Crystal & Symmetry & Method & Result & experiment \\
\hline
Cl3 La3 O6 W1 & P6$_3$/m, no. 176 & r2SCAN & phonon cut-off frequency ν$_{max}$ 776 1/cm; mean vibrational frequency 288 1/cm; θ$_D$ (from mean phonon frequency) 552 K; largest gap in the vibrational density of states (VDOS) 102 1/cm; phonon zero-point energy E$_{ZP}$ 53.5 meV/atom; isochoric specific heat capacity (298 K) 0.334 kJ/(kg K) & - \\
Ca6Cu2Sn7 & C2/m & r2SCAN & phonon cut-off frequency ν$_{max}$ 196 1/cm; mean vibrational frequency 125 1/cm; θ$_D$ (from mean phonon frequency) 239 K; largest gap in the vibrational density of states (VDOS) 0 1/cm; phonon zero-point energy E$_{ZP}$ 23.2 meV/atom; isochoric specific heat capacity (298 K) 0.302 kJ/(kg K) & - \\
AlB2-type TaB2 & P6/mmm & r2SCAN & phonon cut-off frequency ν$_{max}$ 829 1/cm; mean vibrational frequency 458 1/cm; θ$_D$ (from mean phonon frequency) 879 K; largest gap in the vibrational density of states (VDOS) 241 1/cm; phonon zero-point energy E$_{ZP}$ 85.3 meV/atom; isochoric specific heat capacity (298 K) 0.243 kJ/(kg K) & Debye temperature = 545 K \\
Na$_2$S·5H$_2$O & Cmcm, no. 63 & r2SCAN+rVV10 & phonon cut-off frequency ν$_{max}$ 3596 1/cm; highest Γ-point LO phonon wavenumber 3583 1/cm; mean vibrational frequency 1042 1/cm; θ$_D$ (from mean phonon frequency) 1999 K; largest gap in the vibrational density of states (VDOS) 1601 1/cm; phonon zero-point energy E$_{ZP}$ 193.7 meV/atom & - \\
Sc2VO4(AsO4) & I-4m2 & r2SCAN & phonon cut-off frequency ν$_{max}$ 977 1/cm; highest Γ-point LO phonon wavenumber 964 1/cm; mean vibrational frequency 407 1/cm; θ$_D$ (from mean phonon frequency) 780 K; largest gap in the vibrational density of states (VDOS) 258 1/cm; phonon zero-point energy E$_{ZP}$ 75.6 meV/atom & - \\
KAu(IO3)4 & C2 & r2SCAN & phonon cut-off frequency ν$_{max}$ 825 1/cm; highest Γ-point LO phonon wavenumber 825 1/cm; mean vibrational frequency 331 1/cm; θ$_D$ (from mean phonon frequency) 634 K; largest gap in the vibrational density of states (VDOS) 135 1/cm; phonon zero-point energy E$_{ZP}$ 61.5 meV/atom & - \\
K3VBr6 & R-3c & r2SCAN+U+rVV10 & phonon cut-off frequency ν$_{max}$ 268 1/cm; highest Γ-point LO phonon wavenumber 268 1/cm; mean vibrational frequency 112 1/cm; θ$_D$ (from mean phonon frequency) 214 K; largest gap in the vibrational density of states (VDOS) 44 1/cm; phonon zero-point energy E$_{ZP}$ 20.7 meV/atom & - \\
Ca1 Mg1 Se2 & P4/mmm, no. 123 & r2SCAN & phonon cut-off frequency ν$_{max}$ 292 1/cm; highest Γ-point LO phonon wavenumber 292 1/cm; mean vibrational frequency 148 1/cm; θ$_D$ (from mean phonon frequency) 285 K; largest gap in the vibrational density of states (VDOS) 0 1/cm; phonon zero-point energy E$_{ZP}$ 27.6 meV/atom & - \\
Mg1 O6 Pt1 Sc2 & R-3, no. 148 & r2SCAN & phonon cut-off frequency ν$_{max}$ 739 1/cm; highest Γ-point LO phonon wavenumber 739 1/cm; mean vibrational frequency 386 1/cm; θ$_D$ (from mean phonon frequency) 740 K; largest gap in the vibrational density of states (VDOS) 30 1/cm; phonon zero-point energy E$_{ZP}$ 71.7 meV/atom & - \\
Ni1 O6 Sr2 Te1 & P2$_1$/c, no. 14 & r2SCAN+U & phonon cut-off frequency ν$_{max}$ 757 1/cm; mean vibrational frequency 323 1/cm; θ$_D$ (from mean phonon frequency) 620 K; largest gap in the vibrational density of states (VDOS) 108 1/cm; phonon zero-point energy E$_{ZP}$ 60.1 meV/atom; isochoric specific heat capacity (298 K) 0.434 kJ/(kg K) & - \\
Ag1 Mn1 O4 Pd1 & Imma, no. 74 & r2SCAN+U & phonon cut-off frequency ν$_{max}$ 599 1/cm; highest Γ-point LO phonon wavenumber 594 1/cm; mean vibrational frequency 339 1/cm; θ$_D$ (from mean phonon frequency) 651 K; largest gap in the vibrational density of states (VDOS) 13 1/cm; phonon zero-point energy E$_{ZP}$ 63.1 meV/atom & - \\
ilmenite-type lithium metaniobate & R-3, no. 148 & r2SCAN & phonon cut-off frequency ν$_{max}$ 824 1/cm; highest Γ-point LO phonon wavenumber 824 1/cm; mean vibrational frequency 369 1/cm; θ$_D$ (from mean phonon frequency) 708 K; largest gap in the vibrational density of states (VDOS) 0 1/cm; phonon zero-point energy E$_{ZP}$ 68.6 meV/atom & LiNbO3 (R3c): Debye temperature = 560 K (calorimetric, approximate; same value from elastic constants) \\
Co1 O6 Pd1 Y2 & P2$_1$/c, no. 14 & r2SCAN+U & phonon cut-off frequency ν$_{max}$ 630 1/cm; highest Γ-point LO phonon wavenumber 621 1/cm; mean vibrational frequency 336 1/cm; θ$_D$ (from mean phonon frequency) 645 K; largest gap in the vibrational density of states (VDOS) 0 1/cm; phonon zero-point energy E$_{ZP}$ 62.6 meV/atom & - \\
Cs1 H4 O5 Sb1 & P-1, no. 2 & r2SCAN & phonon cut-off frequency ν$_{max}$ 3700 1/cm; highest Γ-point LO phonon wavenumber 3700 1/cm; mean vibrational frequency 821 1/cm; θ$_D$ (from mean phonon frequency) 1576 K; largest gap in the vibrational density of states (VDOS) 2149 1/cm; phonon zero-point energy E$_{ZP}$ 152.8 meV/atom & - \\
Mg1 Mo1 O6 Ra2 & Fm-3m, no. 225 & r2SCAN & phonon cut-off frequency ν$_{max}$ 745 1/cm; mean vibrational frequency 310 1/cm; θ$_D$ (from mean phonon frequency) 595 K; largest gap in the vibrational density of states (VDOS) 45 1/cm; phonon zero-point energy E$_{ZP}$ 57.7 meV/atom; isochoric specific heat capacity (298 K) 0.302 kJ/(kg K) & - \\
F16 Sn6 Ti1 & C2/c, no. 15 & r2SCAN+rVV10 & phonon cut-off frequency ν$_{max}$ 615 1/cm; highest Γ-point LO phonon wavenumber 615 1/cm; mean vibrational frequency 220 1/cm; θ$_D$ (from mean phonon frequency) 423 K; largest gap in the vibrational density of states (VDOS) 32 1/cm; phonon zero-point energy E$_{ZP}$ 41.0 meV/atom & - \\
gallium orthoniobate & I-4, no. 82 & r2SCAN+rVV10 & phonon cut-off frequency ν$_{max}$ 1011 1/cm & - \\
gillardite (Cu$_3$Ni(OH)$_6$Cl$_2$) & - & r2SCAN+U & phonon cut-off frequency ν$_{max}$ 3526 1/cm; highest Γ-point LO phonon wavenumber 3526 1/cm; mean vibrational frequency 771 1/cm; θ$_D$ (from mean phonon frequency) 1479 K; largest gap in the vibrational density of states (VDOS) 2437 1/cm; phonon zero-point energy E$_{ZP}$ 143.4 meV/atom & - \\
MnP-type palladium monosilicide & Pnma, no. 62 & r2SCAN & phonon cut-off frequency ν$_{max}$ 383 1/cm; mean vibrational frequency 208 1/cm; θ$_D$ (from mean phonon frequency) 399 K; largest gap in the vibrational density of states (VDOS) 35 1/cm; phonon zero-point energy E$_{ZP}$ 38.7 meV/atom; isochoric specific heat capacity (298 K) 0.337 kJ/(kg K) & - \\
antiperovskite Mg$_3$BiN & - & r2SCAN & phonon cut-off frequency ν$_{max}$ 515 1/cm; highest Γ-point LO phonon wavenumber 495 1/cm; mean vibrational frequency 240 1/cm; θ$_D$ (from mean phonon frequency) 461 K; largest gap in the vibrational density of states (VDOS) 27 1/cm; phonon zero-point energy E$_{ZP}$ 44.7 meV/atom & - \\
Hf1 Rh2 Sb2 Zr1 & R3m, no. 160 & r2SCAN & phonon cut-off frequency ν$_{max}$ 243 1/cm; highest Γ-point LO phonon wavenumber 243 1/cm; mean vibrational frequency 159 1/cm; θ$_D$ (from mean phonon frequency) 305 K; largest gap in the vibrational density of states (VDOS) 0 1/cm; phonon zero-point energy E$_{ZP}$ 29.5 meV/atom & - \\
Ca1 O7 Ti3 & Pnma, no. 62 & r2SCAN & phonon cut-off frequency ν$_{max}$ 1041 1/cm; highest Γ-point LO phonon wavenumber 1041 1/cm; mean vibrational frequency 394 1/cm; θ$_D$ (from mean phonon frequency) 755 K; largest gap in the vibrational density of states (VDOS) 151 1/cm; phonon zero-point energy E$_{ZP}$ 73.2 meV/atom & - \\
Hf3 Lu4 O12 & P-1, no. 2 & r2SCAN & phonon cut-off frequency ν$_{max}$ 756 1/cm; mean vibrational frequency 335 1/cm; θ$_D$ (from mean phonon frequency) 643 K; largest gap in the vibrational density of states (VDOS) 23 1/cm; phonon zero-point energy E$_{ZP}$ 62.3 meV/atom; isochoric specific heat capacity (298 K) 0.260 kJ/(kg K) & - \\
MgZnS2 & P-4m2 & r2SCAN & phonon cut-off frequency ν$_{max}$ 424 1/cm; highest Γ-point LO phonon wavenumber 423 1/cm; mean vibrational frequency 231 1/cm; θ$_D$ (from mean phonon frequency) 444 K; largest gap in the vibrational density of states (VDOS) 17 1/cm; phonon zero-point energy E$_{ZP}$ 43.0 meV/atom & - \\